Simulation summary

| compound | symmetry | case | functional | remark | result |
|---|---|---|---|---|---|
| alpha-Al$_{2}$O$_{3}$ | R$\bar{3}$c, no. 167 | carbon-calcium pair ($\mathrm{C_{O}}$–$\mathrm{Ca_{Al}}$), most stable geometry for each charge state | hybrid DFT (HSE06) | the pair may not be bound; the supercell may bias an open shell's anisotropy; not checked against measurements | ΔE$_{f}$ (q = -2, E$_{F}$ = E$_{VBM}$) at a hydrostatic volume change ΔV/V$_{0}$ = -1.5% 500 meV; ΔE$_{f}$ (q = -2, E$_{F}$ = E$_{VBM}$) at a hydrostatic volume change ΔV/V$_{0}$ = +1.5% -493 meV; E$_{form}$(ε$_{biax}$ = -2%) − E$_{form}$(ε$_{biax}$ = 0), (001) plane, q = -2, E$_{F}$ = E$_{V}$ 1080 meV; E$_{form}$(ε$_{biax}$ = +2%) − E$_{form}$(ε$_{biax}$ = 0), (001) plane, q = -2, E$_{F}$ = E$_{V}$ -1498 meV; formation energy at -1% strain under [100] uniaxial stress relative to the unstrained crystal, charge state -2, energetically most favourable orientation, Fermi level at the valence band maximum 172 meV; formation energy at +1% strain under [100] uniaxial stress relative to the unstrained crystal, charge state -2, energetically most favourable orientation, Fermi level at the valence band maximum -281 meV |
| cubic In$_{2}$O$_{3}$ | - | silicon-zinc pair ($\mathrm{Si_{In}}$–$\mathrm{Zn_{In}}$), most stable geometry for each charge state | hybrid DFT (HSE06) | not checked against measurements | hydrostatic strain-induced shift in formation energy for charge state q = 0 at ΔV/V = -1.5% -190 meV; hydrostatic strain-induced shift in formation energy for charge state q = 0 at ΔV/V = +1.5% 170 meV; E$_{f}$(ε) − E$_{f}$(0) for charge state q = 0, biaxial strain ε = -2% in the (001) plane, most favorable orientation -403 meV; E$_{f}$(ε) − E$_{f}$(0) for charge state q = 0, biaxial strain ε = +2% in the (001) plane, most favorable orientation 48 meV; ΔE$_{form}$ (-1% strain, uniaxial stress ∥ [110], q = 0, most stable orientation) -76 meV; ΔE$_{form}$ (+1% strain, uniaxial stress ∥ [110], q = 0, most stable orientation) -6 meV |
| orthorhombic HfO$_{2}$ | Pca2$_{1}$, no. 29 | lanthanum-yttrium pair ($\mathrm{La_{Hf}}$–$\mathrm{Y_{Hf}}$), most stable geometry for each charge state | hybrid DFT (HSE06) | the pair may not be bound; not checked against measurements | ΔE$_{f}$ (q = -2, E$_{F}$ = E$_{VBM}$) at a hydrostatic volume change ΔV/V$_{0}$ = -1.5% 475 meV; ΔE$_{f}$ (q = -2, E$_{F}$ = E$_{VBM}$) at a hydrostatic volume change ΔV/V$_{0}$ = +1.5% -451 meV; E$_{form}$(ε$_{biax}$ = -2%) − E$_{form}$(ε$_{biax}$ = 0), (001) plane, q = -2, E$_{F}$ = E$_{V}$ 778 meV; E$_{form}$(ε$_{biax}$ = +2%) − E$_{form}$(ε$_{biax}$ = 0), (001) plane, q = -2, E$_{F}$ = E$_{V}$ -761 meV; ΔE^f (q = -2, E$_{F}$ = E$_{v}$, σ ∥ [100], ε = -1%) 78 meV; ΔE^f (q = -2, E$_{F}$ = E$_{v}$, σ ∥ [100], ε = +1%) -74 meV |
| 4H-SiC | - | carbon-scandium pair ($\mathrm{C_{Si}}$–$\mathrm{Sc_{Si}}$), most stable geometry for each charge state | hybrid DFT (HSE06) | not checked against measurements | ΔE$_{f}$ (q = -1, E$_{F}$ = E$_{VBM}$) at a hydrostatic volume change ΔV/V$_{0}$ = -1.5% -12 meV; ΔE$_{f}$ (q = -1, E$_{F}$ = E$_{VBM}$) at a hydrostatic volume change ΔV/V$_{0}$ = +1.5% 8 meV; E$_{form}$(ε$_{biax}$ = -2%) − E$_{form}$(ε$_{biax}$ = 0), (001) plane, q = -1, E$_{F}$ = E$_{V}$ -15 meV; E$_{form}$(ε$_{biax}$ = +2%) − E$_{form}$(ε$_{biax}$ = 0), (001) plane, q = -1, E$_{F}$ = E$_{V}$ -235 meV; formation energy at -1% strain under [100] uniaxial stress relative to the unstrained crystal, charge state -1, energetically most favourable orientation, Fermi level at the valence band maximum -76 meV; formation energy at +1% strain under [100] uniaxial stress relative to the unstrained crystal, charge state -1, energetically most favourable orientation, Fermi level at the valence band maximum -99 meV |
| diamond cubic Si | Fd-3m | Au on Si's site next to Se on Si's site, in its lowest form at each charge | hybrid DFT (HSE06) | - | ΔE$_{f}$ (q = -1, E$_{F}$ = E$_{VBM}$) at a hydrostatic volume change ΔV/V$_{0}$ = -1.5% 72 meV; ΔE$_{f}$ (q = -1, E$_{F}$ = E$_{VBM}$) at a hydrostatic volume change ΔV/V$_{0}$ = +1.5% -73 meV; formation energy at -1% strain under [110] uniaxial stress relative to the unstrained crystal, charge state -1, energetically most favourable orientation, Fermi level at the valence band maximum -54 meV; formation energy at +1% strain under [110] uniaxial stress relative to the unstrained crystal, charge state -1, energetically most favourable orientation, Fermi level at the valence band maximum -75 meV |
| zinc-blende GaAs | F-43m | Cu on Ga's site next to Ga on As's site, in its lowest form at each charge | hybrid DFT (HSE06) | - | ΔE$_{f}$ (q = -1, E$_{F}$ = E$_{VBM}$) at a hydrostatic volume change ΔV/V$_{0}$ = -1.5% -4 meV; ΔE$_{f}$ (q = -1, E$_{F}$ = E$_{VBM}$) at a hydrostatic volume change ΔV/V$_{0}$ = +1.5% -4 meV; E$_{f}$(ε) − E$_{f}$(0) for charge state q = -1 with E$_{F}$ at the VBM, biaxial strain ε = -2% in the (001) plane, most favorable orientation -195 meV; E$_{f}$(ε) − E$_{f}$(0) for charge state q = -1 with E$_{F}$ at the VBM, biaxial strain ε = +2% in the (001) plane, most favorable orientation -216 meV; formation energy at -1% strain under [110] uniaxial stress relative to the unstrained crystal, charge state -1, energetically most favourable orientation, Fermi level at the valence band maximum -114 meV; formation energy at +1% strain under [110] uniaxial stress relative to the unstrained crystal, charge state -1, energetically most favourable orientation, Fermi level at the valence band maximum -103 meV |
| bixbyite Sc$_{2}$O$_{3}$ | - | nitrogen-vacancy pair ($\mathrm{N_{O}}$–$\mathrm{V_{O}}$), most stable geometry for each charge state | hybrid DFT (HSE06) | the supercell may bias an open shell's anisotropy; not checked against measurements | hydrostatic strain-induced shift in formation energy for charge state q = 0 at ΔV/V = -1.5% 44 meV; hydrostatic strain-induced shift in formation energy for charge state q = 0 at ΔV/V = +1.5% -49 meV; E$_{f}$(ε) − E$_{f}$(0) for charge state q = 0, biaxial strain ε = -2% in the (001) plane, most favorable orientation 31 meV; E$_{f}$(ε) − E$_{f}$(0) for charge state q = 0, biaxial strain ε = +2% in the (001) plane, most favorable orientation -104 meV; ΔE$_{form}$ (-1% strain, uniaxial stress ∥ [110], q = 0, most stable orientation) -3 meV; ΔE$_{form}$ (+1% strain, uniaxial stress ∥ [110], q = 0, most stable orientation) -33 meV |
| monoclinic ZrO$_{2}$ | - | lanthanum-niobium pair ($\mathrm{La_{Zr}}$–$\mathrm{Nb_{Zr}}$), most stable geometry for each charge state | hybrid DFT (HSE06) | the pair may not be bound; the supercell may bias an open shell's anisotropy; not checked against measurements | ΔE$_{f}$ (q = -2, E$_{F}$ = E$_{VBM}$) at a hydrostatic volume change ΔV/V$_{0}$ = -1.5% 284 meV; ΔE$_{f}$ (q = -2, E$_{F}$ = E$_{VBM}$) at a hydrostatic volume change ΔV/V$_{0}$ = +1.5% -270 meV; E$_{form}$(ε$_{biax}$ = +2%) − E$_{form}$(ε$_{biax}$ = 0), (001) plane, q = -2, E$_{F}$ = E$_{V}$ -613 meV; ΔE^f (q = -2, E$_{F}$ = E$_{v}$, σ ∥ [100], ε = -1%) 151 meV; ΔE^f (q = -2, E$_{F}$ = E$_{v}$, σ ∥ [100], ε = +1%) -157 meV |